Task: estimate the r2SCAN ΔSCF on r2SCAN+rVV10 geometries result for a surface Co atom (bonded to 9 Co, and to Hf of the adsorbate; 0.2 Å below the adsorbate-free surface's top heavy atom) beside intact adsorbed HfI4 on bare Co(0001) slab (θ = 1.19 nm⁻²) (remark: its lab check passed, but had no case like this; its calibration, in a metal, may not carry over; about the mean of a spin-split line).
Answer: Co 2p3/2 core-level binding energy relative to EF (calibrated against one experimental peak) 778.53 eV

Task: estimate the RPBE ΔSCF on r2SCAN+rVV10 geometries result for a Co atom (in C11H10Co2O5; bonded to 5 C and Co) of the adsorbed product of the step CCTBA → CO* + C11H10Co2O5* (CCTBA dissociates at its Co-C bond) on pristine TiN (100) facet (θ = 0.86 nm⁻²) (remark: its lab check passed, but had no case like this; its calibration, in a metal, may not carry over; the product may have lower forms; a charge-transfer final state, so the main line may lie higher; less sure for a transition metal in a compound).
Answer: Co 2p3/2 core-level binding energy relative to EF (calibrated against one experimental peak) 780.15 eV

Task: estimate the HSE06 ΔSCF on r2SCAN+rVV10 geometries result for a Co atom (bonded to N and 3 C) of intact adsorbed Co(CO)3(NO) on hydroxylated monoclinic HfO2(-111), with 2.3 terminal OH and 2.3 bridging OH per nm² (coverage 0.76 per nm²) (remark: its lab check passed, but had no case like this; its calibration, in a metal, may not carry over; a bond of the surface opens; less sure for a transition metal in a compound).
Answer: EB(Co 2p3/2) (adsorbate-free surface E_vac = 0, calibrated to one experimental line) 786.08 eV

Q: What does r2SCAN ΔSCF on r2SCAN+rVV10 geometries give for a surface Co atom (bonded to 7 Si, and to Si of the adsorbate; 0.6 Å below the adsorbate-free surface's top heavy atom) beside reacted SiI4 (split into I2Si (on Co and Si) and 2 × I (on Co and Si)) on CoSi2(111) (bare, Si-Co-Si termination) (θ = 0.91 nm⁻²) (remark: its lab check passed, but had no case like this; its calibration, in a metal, may not carry over; other products may be lower)?
A: The Co 2p3/2 core-level binding energy relative to EF (calibrated against one experimental peak) is 778.66 eV.